gas-phase dissociative ionization e⁻ + SbH2(SMe) → SbH2 + SMe⁺ (rearranged) + 2 e⁻ by CCSD(T)//ωB97X-D3(BJ) (remark: not checked against measurements) → E_th (thermochemical, 0 K) 10.21 eV
gas-phase dissociative ionization e⁻ + LaCl2(NEt2) → LaCl2 + NEt2⁺ (rearranged) + 2 e⁻ by ωB97M-V//ωB97X-D3(BJ) (remark: not checked against measurements) → E_th (thermochemical, 0 K) 8.89 eV
the gas-phase ion-pair formation e⁻ + Ge(dmae)2 → Ge(dmae)⁺ + dmae⁻ + e⁻, dmae: 2-dimethylaminoethoxo by B2GP-PLYP-D3(BJ)//ωB97X-D3(BJ) (remark: not checked against measurements) → E_th (thermochemical, 0 K) 7.66 eV
gas-phase dissociative electron attachment e⁻ + YH(NMe2)2 → Y(NMe2)2 + H⁻ by r2SCAN-D4//ωB97X-D3(BJ) (remark: not checked against measurements) → E_th (thermochemical, 0 K) 2.27 eV
the gas-phase dissociative electron attachment e⁻ + NbF4(NHtBu) → NbF4⁻ + NHtBu by r2SCAN-D4//ωB97X-D3(BJ) (remark: not checked against measurements) → E_th (thermochemical, 0 K) 1.99 eV
the gas-phase dissociative electron attachment e⁻ + TaCl3(OEt) → TaCl3⁻ + OEt by CCSD(T)//ωB97X-D3(BJ) (remark: not checked against measurements; a ground state's spin is unsure; a structure keeps a stray imaginary mode) → E_th (thermochemical, 0 K) 3.25 eV
gas-phase dissociative ionization e⁻ + Pd(OH)(dmap) → Pd(OH) + dmap⁺ (rearranged) + 2 e⁻, dmap: 1-dimethylamino-2-propoxo by r2SCAN-D4//ωB97X-D3(BJ) (remark: not checked against measurements) → E_th (thermochemical, 0 K) 7.78 eV
ionizing collision of an electron with a free TiCl3(NCO) molecule producing TiCl2(NCO) + Cl⁺ + 2e by CCSD(T)//ωB97X-D3(BJ) (remark: not checked against measurements; some of this molecule's thresholds have a large triples correction) → E_th (thermochemical, 0 K) 16.91 eV
gas-phase dissociative ionization e⁻ + VCpF → VF⁺ + Cp + 2 e⁻ by CCSD(T)//ωB97X-D3(BJ) (remark: not checked against measurements) → E_th (thermochemical, 0 K) 12.23 eV
gas-phase dissociative ionization e⁻ + ScH(NMe2)2 → Sc(NMe2)2⁺ + H + 2 e⁻ by PBE0-D3(BJ)//ωB97X-D3(BJ) (remark: not checked against measurements) → E_th (thermochemical, 0 K) 8.34 eV
the gas-phase dissociative ionization e⁻ + Co(CO)(NO)(PMe3) → Co(CO)(NO)⁺ + PMe3 + 2 e⁻ by r2SCAN-D4//ωB97X-D3(BJ) (remark: not checked against measurements) → E_th (thermochemical, 0 K) 9.75 eV
the gas-phase dissociative ionization e⁻ + WCl5(py) → WCl5⁺ + pyridine + 2 e⁻, py: pyridine by B2GP-PLYP-D3(BJ)//ωB97X-D3(BJ) (remark: not checked against measurements) → E_th (thermochemical, 0 K) 9.85 eV
gas-phase dissociative ionization e⁻ + MnCp(C2Me2)(CO) → MnCp(CO) + MeC≡CMe⁺ + 2 e⁻, C2Me2: 2-butyne by ωB97M-V//ωB97X-D3(BJ) (remark: not checked against measurements; a ground state's spin is unsure) → E_th (thermochemical, 0 K) 10.17 eV
the gas-phase dissociative electron attachment e⁻ + CoH(chd) → Co(chd)⁻ + H, chd: 1,3-cyclohexadiene by CCSD(T)//ωB97X-D3(BJ) (remark: not checked against measurements; spin-contaminated; a ground state's spin is unsure) → E_th (thermochemical, 0 K) 2.57 eV
gas-phase ion-pair formation e⁻ + Me2NNH2 → NMe2⁺ (rearranged) + NH2⁻ + e⁻, parent molecule: 1,1-dimethylhydrazine by CCSD(T)//ωB97X-D3(BJ) (remark: not checked against measurements) → E_th (thermochemical, 0 K) 7.59 eV
electron-impact ion-pair formation from the gas-phase W(CO)4–tetrahydrofuran adduct, giving W(CO)4⁻ and the THF radical cation with the electron scattered, thf: tetrahydrofuran by B2GP-PLYP-D3(BJ)//ωB97X-D3(BJ) (remark: not checked against measurements) → E_th (thermochemical, 0 K) 9.07 eV